| crystal | symmetry | method | absorption of a small sphere in water (400 to 700 nm) [μm²/μm³] | absorption of a small sphere in water (700 to 1350 nm) [μm²/μm³] |
|---|---|---|---|---|
| pyrite-type RhSe2 | Pa-3 | r2SCAN meta-GGA | 9.1 | 11 |
| monoclinic As4 Ca3 Pd7 | #12 | r2SCAN meta-GGA | 20 | 7.6 |
| rhombohedral B6 Eu1 Ni12 | #166 | r2SCAN meta-GGA | 21 | 5.2 |
| orthorhombic Cu1 Nb5 Ru6 | #71 | r2SCAN meta-GGA | 7.1 | 3.2 |